Within HSE06, Li incorporated on the Zn sublattice complexed with Li incorporated on the Zn sublattice in indium gallium zinc oxide (space group P2/m) (chemically ordered cations, lowest-energy relaxed structure in each charge state) (remark: the pair may not be bound; the supercell may bias an open shell's anisotropy; not checked against measurements) is found to have a transition level above the valence band top at a hydrostatic volume change of -1.5% (-1/-2) of 1.247 eV, a transition level above the valence band top at a hydrostatic volume change of +1.5% (-1/-2) of 1.314 eV, a transition level above the valence band top at -2% biaxial strain in the (001) plane (-1/-2) of 1.432 eV, a transition level above the valence band top at +2% biaxial strain in the (001) plane (-1/-2) of 1.083 eV, a transition level above the valence band top at -1% strain under uniaxial stress along [100] (-1/-2) of 1.296 eV and a transition level above the valence band top at +1% strain under uniaxial stress along [100] (-1/-2) of 1.267 eV.
Within RPBE, silicon(IV) oxide (space group P3121) (α-quartz phase, under uniaxial compressive stress along [2-1-10]) is found to have a true compressive stress (at 22% compressive strain) of 13.9 GPa.
CH3CH* on Rh(211) was studied in rev-vdW-DF2, where its shortest bond from adsorbate C to surface Rh equals 2.02 Å, its longest C-H bond length within the adsorbate equals 1.11 Å and its C-C bond length within the adsorbate equals 1.50 Å.
Within r2SCAN, vacancy-containing HfO2, antipolar o-phase (Pbca), 3.12% of O lattice sites unoccupied without compensation (coherent with the polar phase's (001) plane at 0% biaxial strain, in its own energetically preferred orientation, Hf32O62 simulation cell) (remark: not checked against measurements) is found to have an energy relative to the polar Pca21 film of -15.9 meV per formula unit.
gaseous ZnH(SMe)⁺ (doublet, cation of: hydrido(methanethiolato)zinc) was studied in ωB97X-D3(BJ), where its Zn-H distance (center to ligand) equals 1.512 Å, its Zn-S distance equals 2.314 Å and its H-Zn-S angle equals 179 degrees.
Within RPBE + transition-state theory with r2SCAN vibrations, cobalt disilicide (space group Fm-3m) (Si excess of 0.2 at.%) (remark: the same calculation in r2SCAN missed its lab check on diffusion in compounds; the vibrations may not be converged with the k-points; a lower path may exist) is found to have a log10 of the net-transport (not tracer) diffusivity of whole formula units in cm²/s at 100 °C of -40.4, a log10 of the net-transport (not tracer) diffusivity of whole formula units in cm²/s at 300 °C of -27.7 and a log10 of the net-transport (not tracer) diffusivity of whole formula units in cm²/s at 400 °C of -24.1.
Within ωB97M-V//ωB97X-D3(BJ), the gas-phase ion-pair formation e⁻ + SiCl3(OiPr) → SiCl2(OiPr)⁺ + Cl⁻ + e⁻ (remark: not checked against measurements) is found to have a thermochemical threshold energy at 0 K of 8.26 eV.
a bilayer of WSSe (S-W-Se from the bottom) on WSSe (Se-W-S from the bottom) sliding from AbA BaB to AbA CbC stacking (sites labeled bottom to top, uppercase for anions and lowercase for cations) was studied in LDA (remark: not checked against measurements; the LDA lacks long-range dispersion), where its interlayer binding energy (in AbA BaB stacking) equals 12.62 meV/Å².
Within r2SCAN, zinc monoxide (space group P63mc) (wurtzite-type, sheared along [2-1-10] on (0001) with the remaining stresses relaxed to zero) is found to have a strain energy (at 1.4% shear strain) of 0.3 meV/atom, a strain energy (at 3.5% shear strain) of 1.8 meV/atom, a strain energy (at 7% shear strain) of 6.9 meV/atom, a strain energy (at 10.5% shear strain) of 15.3 meV/atom, a strain energy (at 14% shear strain) of 26.7 meV/atom and a strain energy (at 17.5% shear strain) of 40.9 meV/atom.
Within B2GP-PLYP-D3(BJ)//ωB97X-D3(BJ), the gas-phase dissociative ionization e⁻ + MoCp2(OMe)2 → MoCp2(OMe) + OCH3⁺ (rearranged) + 2 e⁻ (remark: not checked against measurements) is found to have a thermochemical threshold energy at 0 K of 9.71 eV.
Within a collision-limit estimate on CCSD(T)//PBE0-D3(BJ), the gas-phase reaction [ZnF2]2 → 2 ZnF2 (remark: not checked against measurements) is found to have a log10 of an upper bound on the high-pressure rate constant in s⁻¹ (200 °C) of 0.7, a log10 of an upper bound on the high-pressure rate constant in s⁻¹ (300 °C) of 3.5 and a log10 of an upper bound on the high-pressure rate constant in s⁻¹ (400 °C) of 5.4.
Within r2SCAN+rVV10, Ba-doped polar orthorhombic ZrO2 (Pca2₁) with Ba on 6.25% of cation sites and charge-compensating vacancies on 3.12% of O sites (fully relaxed, single Zr30Ba2O62 SQS) (remark: not checked against measurements) is found to have a Hill bulk modulus of 178 GPa and a Hill shear modulus of 93 GPa.
Within optB88-vdW//rev-vdW-DF2, the reaction MoOCl4* → MoCl4* + O* on Si-terminated Mo5Si3(110) (remark: the same calculation in rev-vdW-DF2 missed its lab check; it probably has a faster way to split; further bonds break past the saddle) is found to have an activation barrier from the adsorbed reactant of 0.31 eV and an energy of the transition state relative to the gas-phase reactant of -3.08 eV.
the fcc Cu(111) / D019 Al3Y(0001) junction (stacking from bottom to top, 19:3 coincidence cell, strain ≤ 0.5%, close-packed rows rotated by 7° from one crystal to the next) was studied in r2SCAN (remark: this method missed its lab check; an idealized interface), where its work of adhesion (between the lower Cu and the upper Al3Y) equals 2.58 J/m².
Within harmonic transition-state theory on rev-vdW-DF2, the reaction Ir(CH2CHCH2)* → Ir(CH2CCH2)* + H* on Si-terminated IrSi(011) (axes b < a < c) (remark: this method missed its lab check on barriers; the barrier may be too low, as DFT didn't follow the whole path) is found to have a log10 of the forward rate constant in s⁻¹ (200 °C) of 0.3, a log10 of the forward rate constant in s⁻¹ (300 °C) of 2.5, a log10 of the forward rate constant in s⁻¹ (400 °C) of 4.0 and a log10 of the backward rate constant in s⁻¹ (300 °C, per site at unit coverages) of 8.5.
Within RPBE on r2SCAN geometries, Sn at an interstitial site in dititanium nitride (space group P42/mnm) (remark: not checked against measurements) is found to have a solution energy (against bulk Sn) of 6.12 eV.